DFT results

Sc₆As₃Se₂S (C2/m) was studied in r2SCAN meta-GGA, where its avg. Bader charge (Sc) equals 1.65 e, its avg. Bader charge (As) equals -1.81 e, its avg. Bader charge (Se) equals -1.46 e and its avg. Bader charge (S) equals -1.56 e.
Within r2SCAN+rVV10, CsUSe₂ (R3̄m) is found to have an imaginary part of the interband dielectric function at 3 eV of 1.1 and an imaginary part of the interband dielectric function at 5 eV of 4.5.
TiAs₂ (C2/m) was studied in r2SCAN meta-GGA, where its reflectance dip wavelength equals 600 nm and its dip reflectance equals 50 %.
CaInPuBr₆ (P3̄1c) was studied in r2SCAN+U, where its indium 5s occupation number per atom equals 2.0, its band center ε_5s − E_VBM of occupied In states equals -2.21 eV, its indium 5p occupation number per atom equals 0.7, its plutonium 6d occupation number per atom equals 1.9, its plutonium 5f occupation number per atom equals 5.2 and its band center ε_5f − E_VBM of occupied Pu states equals -0.79 eV.